According to DFT (r2SCAN), tetragonal HfTiGe (space group I4/mmm) has a states at the Fermi level of 0.52 per eV per atom. At the DFT (r2SCAN) level, tetragonal Zr2Ni2In (space group P4_2/mnm) shows an interband ε2 (0.5 eV) of 46, an interband ε2 (0.75 eV) of 39, an interband ε2 (1 eV) of 32, an interband ε2 (1.25 eV) of 38, an interband ε2 (1.5 eV) of 24 and an interband ε2 (2 eV) of 25.